DFT results

diamond cubic Si (space group Fd3̄m, cubic), yttrium in an interstitial position, charge 0, spin 3/2, about Td symmetry, nucleus: Si with 4 Si at 2.35 to 2.36 Å, 8.07 Å from the atom with the most spin, mean of 24 alike / HSE06 (remark: the ground state is unsure; probably depends on the cell's size; rough, as it's sensitive to the k-mesh; the isotropic part lacks core polarization) / ²⁹Si HFC Axx (principal value of smallest magnitude) -4.41 MHz / median-magnitude eigenvalue of A(²⁹Si) -4.48 MHz / ²⁹Si A-tensor eigenvalue of greatest magnitude -4.67 MHz
gas-phase reaction AsCl2(NCO) → AsCl2 + NCO / a collision-limit estimate on PBE0-D3(BJ) (remark: not checked against measurements) / log10 of the upper limit to the high-pressure-limit rate constant (s⁻¹) at 200 °C -16.2 / log10 of the upper limit to the high-pressure-limit rate constant (s⁻¹) at 300 °C -10.2 / log10 of the upper limit to the high-pressure-limit rate constant (s⁻¹) at 400 °C -5.9
monoclinic CuAl (space group C2/m, monoclinic), randomly distributed Al_Cu substitutional defects, 6.0 defects per 100 lattice sites, i.e. 12% of the Cu sublattice / PBEsol / theoretical density 5.09 g/cc / relative volume difference from the pristine crystal with the same number of sites (uncertain by 0.5 percentage points or more) 3.1 %
amorphous multicomponent oxide with In, Ga and Zn cations in a mole ratio of 5:1:3, In atom (neighbours O at 2.04, 2.12, 2.23 and 2.28 Å; H at 1.86 Å; nearest metal Zn at 3.09 Å; 1.86 Å from the defect) at an O vacancy holding two H (charge 0; as two H on metals; the missing O was bonded to 3 In and 1 Zn; nearest metals In at 1.9 Å, In at 2.5 Å, In at 2.5 Å, Zn at 2.6 Å and In at 3.6 Å) / HSE06 on r2SCAN geometries (remark: such values missed their lab check, which had only other elements; a learned potential made the glass) / QCC C_Q for In-115 -266 MHz / EFG asymmetry parameter η 0.30
hexagonal LiIr (space group P6̄m2, hexagonal), (0001) surface orientation, in-plane transport direction orthogonal to [112̄0], no grain boundaries, purely diffuse surface scattering / r2SCAN + a Boltzmann size-effect model (remark: not checked against measurements; its bulk resistivity comes from a calculation that missed its lab check) / film resistivity ρ at t = 5 nm, T = 295 K 6.89 μΩ·cm / film resistivity ρ at t = 10 nm, T = 295 K 6.64 μΩ·cm / film resistivity ρ at t = 20 nm, T = 295 K 6.51 μΩ·cm
nitrided SiO2 on the polar faces of 4H-SiC, mean line of the regular O atoms inside the amorphous SiO2 in a stack / PBEsol ΔSCF on HSE06 geometries (remark: one small model of the interface) / BE(O 1s) from the valence-band edge EV of 4H-SiC after calibration against a single measured line 531.56 eV
hydroxylated (0001) surface of wurtzite ZnO with 5.6 bridging OH groups per nm², surface Zn atom (bonded to 5 O; 1.2 Å below the adsorbate-free surface's top heavy atom; one of 2 alike) beside reacted H2S (split into SH (on Zn) and H (on O)), surface coverage 0.92 nm⁻² / HSE06 ΔSCF on r2SCAN+rVV10 geometries (remark: its lab check passed, but had no case like this; the slab has an unscreened polarization field; the slab's own field lowers the top's lines by roughly 0.2 eV against the substrate's; its calibration, in a metal, may not carry over; other products may be lower) / Zn 2p3/2 BE (vs. E_vac of the adsorbate-free surface, one-point calibration to experiment) 1024.33 eV
PF2 adsorbed on Mo(110) / rev-vdW-DF2 (remark: this method missed its lab check) / formation energy w.r.t. HF(g) + PH₃(g) + H₂(g) -2.69 eV
amorphous HfO₂ surface bearing 6.7 OH groups per nm², reaction Si(nBu)(OH)3 → C4H11O3Si* + H* (by O-H scission; Si(nBu)(OH)3 = butyltrihydroxysilane), in-plane cell area 1.19 nm² / HSE06-D3(BJ)//r2SCAN+rVV10 (remark: r2SCAN+rVV10 missed its lab check on barriers; one patch of a glass that a learned potential made; other bonds change too) / reaction barrier from the adsorbed state 0.32 eV / transition-state energy relative to the separated reactants -1.69 eV
amorphous InGaZnO4 of low density (4.75 g/cm³), O atom (bonded to 2 In and 2 Zn; 2.46 Å from the defect) at an O vacancy holding two H (charge 0; as two H on metals; the missing O was bonded to 1 In and 3 Zn; nearest metals Zn at 1.9 Å, In at 2.0 Å, Zn at 2.1 Å, Zn at 2.9 Å and Zn at 3.1 Å) / r2SCAN (remark: such values missed their lab check; a learned potential made the glass) / oxygen-17 quadrupolar coupling C_Q -2.17 MHz / EFG asymmetry parameter η 0.47
gas-phase reaction W(CO)5(NMe3) → W(CO)4(NMe3) + CO / ωB97M-V//PBE0-D3(BJ) (remark: this method missed its lab check) / bond dissociation energy at 298 K (as an enthalpy) 161.9 kJ mol⁻¹ / ΔGr at 298 K and 1 bar 108 kJ mol⁻¹ / ΔGr at 500 K and 1 bar 71 kJ mol⁻¹ / ΔGr at 700 K and 1 bar 34 kJ mol⁻¹
silylation channel of the gas-phase AlCl₃ + SiH₄ reaction leading to Al(SiH₃)Cl₂ + HCl / ωB97X-D3(BJ) / entropy of reaction at 298 K and 1 bar 27.5 J/(mol K) / change in zero-point energy on reaction -3.8 kJ mol⁻¹
the gas-phase ligand exchange Ti(CH3)Cl3 + Al(CH3)3 → Ti(CH3)2Cl2 + Al(CH3)2Cl / ωB97X-D3(BJ) / entropy of reaction at 298 K and 1 bar 16.2 J/(mol K) / change in zero-point energy on reaction -1.9 kJ mol⁻¹
Y-doped m-HfO₂ (P21/c), 6.25 cat% Y, with 1.56% compensating O vacancies, epitaxially strained to the (001) plane of the polar phase at +3% biaxial strain, in its own lowest-energy orientation, single Hf₃₀Y₂O₆₃ SQS / HSE06 on r2SCAN+rVV10 geometries (remark: not checked against measurements) / calculated band-gap energy (counting any defect levels) 5.1 eV
bilayer of WSSe (Se-W-S from the bottom) on WSSe (S-W-Se from the bottom) with its upper layer shifted 1/6 of the cell's long diagonal from AbA AbA stacking, sites lettered from the bottom, anions in capitals, AbA BcB is at 1/3 / r2SCAN+rVV10 (remark: not checked against measurements) / stacking energy relative to AbA BcB 38.45 meV per unit cell / interlayer spacing d (between the facing atomic planes) 3.648 Å / potential step ΔV (upper minus lower vacuum) -5.9 mV
SiCl3 adsorbed on Si-terminated TaSi2(10-12) / RPBE//rev-vdW-DF2 (remark: the same calculation in rev-vdW-DF2 missed its lab check) / formation energy w.r.t. HCl(g) + SiH₄(g) + H₂(g) -2.18 eV
gaseous SnF4(NH3), name: amminetetrafluorotin / ωB97X-D3(BJ) / Hirshfeld charge on Sn 0.82 e / lowest net atomic charge on F from Hirshfeld population analysis -0.29 e / most positive Hirshfeld charge on a single F atom -0.28 e / Hirshfeld charge on the NH3 ligand 0.33 e
interstitial N₂ molecule in amorphous In-Ga-Zn oxide (In:Ga:Zn = 2:1:1), EF = E_CBM, with respect to N₂(g), site bordering a void, geometry at charge 0: N₂ molecule, both N atoms without metal bonds / HISS (remark: a learned potential made the glass; not checked against measurements; without dispersion; one site in one model) / E_form, charge state 0 1.11 eV
8-layer stack of H-MoTe2 in AbA BcB CaC AbA BcB CaC AbA BcB stacking, site letters run upward through the stack, cations lowercase and anions uppercase / rev-vdW-DF2 (remark: not checked against measurements) / ΔV (electrostatic potential averaged over atomic sites, layer 8 − layer 7, counted from the bottom) -65.5 mV
gas-phase dissociative electron attachment e⁻ + SnH3(tBu) → SnH2(tBu) + H⁻ / CCSD(T)//ωB97X-D3(BJ) (remark: not checked against measurements) / thermochemical reaction threshold ΔE(0 K) 2.49 eV
gaseous F2, name: fluorine / ωB97M-V//ωB97X-D3(BJ) / change in cation energy upon geometry optimization from the neutral structure -0.25 eV
ion-pair dissociation channel e⁻ + SnH₂Br → SnH₂⁺ + Br⁻ + e⁻ (gas phase, cation as loosely bound fragments) / B2GP-PLYP-D3(BJ)//ωB97X-D3(BJ) (remark: not checked against measurements) / thermochemical reaction threshold ΔE(0 K) 6.70 eV
the gas-phase dissociative electron attachment e⁻ + IrClBr2 → IrClBr + Br⁻ / r2SCAN-D4//ωB97X-D3(BJ) (remark: not checked against measurements) / thermochemical reaction threshold ΔE(0 K) -1.02 eV
polar dissociation of an isolated TiCl(NH₂)₃ molecule to Ti(NH₂)₃⁺ and Cl⁻ by electron impact / B2GP-PLYP-D3(BJ)//ωB97X-D3(BJ) (remark: not checked against measurements) / thermochemical reaction threshold ΔE(0 K) 7.38 eV
amorphous In-Ga mixed oxide with a molar In-to-Ga ratio of 3:1, O atom (bonded to 2 In and 1 Ga at 1.86 to 2.20 Å), no defects, quench #1 / r2SCAN with semicore states (remark: such values missed their lab check; a learned potential made the glass) / oxygen-17 quadrupolar coupling C_Q 5.22 MHz
amorphous Al2O3 between TaN(001) electrodes with 4.8 more O per nm², interstitial O (3.3 Å into the electrode from the electrode's outer plane; nearest its centre are O at 0.0 Å, Ta at 2.0 Å and Ta at 2.0 Å) in a stack / PBEsol on r2SCAN geometries (remark: atoms' shifts narrowly missed their lab check; one small model of the interface; the stack has a lower, rebuilt form; includes a wider rearrangement of the stack) / initial-state shift in the 1s binding energy of one nitrogen atom caused by the defect centered 3.4 Å away 0.06 eV / defect-induced chemical shift of the tantalum 4f binding energy (initial state, one atom, lower-valued of 2 environments at 3.4 Å from the defect centre) -0.22 eV / defect-induced Ta 4f core-level binding energy shift (initial-state approximation, single atom at 3.4 Å from the defect centre, higher-valued of 2 groups there) 0.01 eV / defect-induced chemical shift of the tantalum 4f binding energy (initial state, one atom, lower-valued of 2 environments at 3.5 Å from the defect centre) -0.11 eV / defect-induced Ta 4f core-level binding energy shift (initial-state approximation, single atom at 3.5 Å from the defect centre, higher-valued of 2 groups there) 0.20 eV / initial-state shift in the 1s binding energy of one nitrogen atom caused by the defect centered 3.5 Å away -0.14 eV
4L-WS₂ (AbA/BcB/CaC/BcB), site letters run upward through the stack, cations lowercase and anions uppercase / r2SCAN+rVV10 (remark: not checked against measurements) / CBM weight on layer 1 from the bottom 100 % / CBM weight on layer 2 from the bottom 0.00 % / CBM weight on layer 3 from the bottom 0.00 % / CBM weight on layer 4 from the bottom 0.00 %
amorphous multicomponent oxide with In, Ga and Zn cations in a mole ratio of 4:1:1, O atom (neighbours In at 2.06 Å (which has 5 O), In at 2.08 Å (6 O), In at 2.12 Å (6 O); 2.97 Å from the defect) at an O vacancy holding one H (charge -1; as H on metal; the missing O was bonded to 3 In and 1 Zn; nearest metals Zn at 1.6 Å, In at 2.1 Å, In at 2.2 Å, In at 3.6 Å and In at 3.7 Å) / r2SCAN ΔSCF (remark: not checked against measurements; a learned potential made the glass; it may ionize in a larger cell; metals trap two of the electrons, and in HSE06 such forms are almost never as stable as charge +1; includes a lasting rearrangement of the glass; without the cell's charged background, about 0.2 eV higher per unit of positive charge) / ΔBE(O 1s) relative to the O mean in the defect-free film -0.50 eV
tetragonal P4mm PbTiO₃(001) ferroelectric capacitor with Pt(001) electrodes under short-circuit boundary conditions, 21 cation planes thick, ending in TiO2, fcc Pt strained to fit the film, abrupt single-domain model / r2SCAN+rVV10 (remark: not checked against measurements) / out-of-plane electric field Ez inside the film (negative if antiparallel to P) -1.1 MV/cm
gaseous Ru(dmpd), name: (2,4-dimethylpentadienyl)ruthenium / ωB97M-V//ωB97X-D3(BJ) / lowest-energy spin multiplicity 2
V_O defect in amorphous In-Ga-Zn oxide, In/Ga/Zn = 3/1/1, 168-atom model no. 1, EF = E_CBM, chemical potential from ½O₂ / HSE06 (remark: a learned potential made the glass; not checked against measurements) / combined formation (lowest) and long-range migration energy, E_f + Eb, in the +2 charge state 3.19 eV
extra H atom at an interstitial site in an Pt(111)/a-Al₂O₃/Pt(111) sandwich, 1.1 Å from the outermost electrode layer at interface 1, areal density 9.9×10¹³ cm⁻² / r2SCAN (remark: one site in one model; not checked against measurements) / formation energy with EF at the electrode Fermi level, relative to H₂ molecules -0.41 eV